First-principles data

## gaseous MgCpPh⁺, doublet, cation of: (cyclopentadienyl)(phenyl)magnesium
ωB97X-D3(BJ) results
shortest center-to-ligand Mg-C distance: 2.255 Å
longest Mg–C distance from the central atom to a ligand: 2.497 Å
∠(C–Mg–Cp_cent): 148 deg